compound	space group	theory	remark	result
Ta₂NiP	No. 11	DFT-r2SCAN	-	elastic constant C44 170 GPa; elastic constant C55 130 GPa; elastic constant C66 139 GPa; elastic constant C15 -11.5 GPa; elastic constant C25 -7.8 GPa; elastic constant C35 33.6 GPa
TiPd₂Au₆	No. 12	DFT-r2SCAN	-	imaginary dielectric function ε2 (interband only) at 3 eV 13; imaginary dielectric function ε2 (interband only) at 5 eV 5.7
Mg₄Rh₂AlSi	No. 187	DFT-r2SCAN	-	elastic constant C11 190 GPa; elastic constant C12 95.4 GPa; elastic constant C13 51.6 GPa; elastic constant C33 108 GPa; elastic constant C44 61.6 GPa
Fr₂NaDyBr₆	No. 225	r2SCAN+rVV10	4f levels left out	E above hull 0.0 meV atom⁻¹; calculated density 5.18 g/cm3; ΔEf with SOC -2.083 eV per atom
La₂GeTe	No. 166	r2SCAN+rVV10	-	absolute value of eQV_zz/h at the germanium nucleus 5.52 MHz; highest Ge NQR frequency 0.919 MHz; tellurium electric field gradient (Vzz) -1.24 ×10²¹ V/m²; asymmetry parameter of the electric field gradient at Te 0.00
NaLiMnO₃	No. 12	r2SCAN+U	-	dNN(Mn–O) 1.90 Å; dNN(Li–O) 1.98 Å; dNN(Na–O) 2.20 Å
Ba₂ZnGa₃Sn₄	No. 115	DFT-r2SCAN	-	electronic density of states at the Fermi level N(EF) 0.23 per eV per atom
Nb6RhAl	Pm-3	DFT-r2SCAN	-	plasma frequency ωp 3.06 eV; Fermi velocity vF (rms) 2.65 ×10⁵ m/s; ρ·λ 15.9 ×10⁻¹⁶ Ω m²
La₃Pd₄Sb₄	No. 71	DFT-r2SCAN	-	average interband ε₂ between 800 and 2500 nm 24
NaAgOsBr₆	No. 163	r2SCAN+rVV10	-	mean Na Bader volume 8.9 Å^3; mean Ag Bader volume 20.3 Å^3; mean Os Bader volume 15.8 Å^3; mean Br Bader volume 32.8 Å^3
Ag₂FeAlO₄	No. 164	r2SCAN+U	-	calculated hydrostatic deformation potential of the lowest direct gap (dE/d ln V) -0.27 eV; fractional change in magnetic moment per fractional change in volume 0.07; B 156 GPa
Mg5Zn4	C2/m	DFT-r2SCAN	-	λ_dip (reflectance) 650 nm; reflectivity at the dip wavelength 77 %
LuRuB₂	No. 62	DFT-r2SCAN	-	reflectivity for light of wavelength 450 nm 41 %; reflectivity for light of wavelength 550 nm 52 %; reflectivity for light of wavelength 633 nm 51 %; reflectivity for light of wavelength 650 nm 51 %
La₂ScZrPt₂	No. 72	DFT-r2SCAN	-	ΔHf -0.96 eV per atom
YAcNpO6	P-31c	DFT-r2SCAN	-	me* 33.00 m₀
ordered Hf₂.₅Ti₂.₅Si₃	No. 38	DFT-r2SCAN	-	mean Hf Bader volume 16.3 Å^3; mean Ti Bader volume 10.9 Å^3; mean Si Bader volume 21.8 Å^3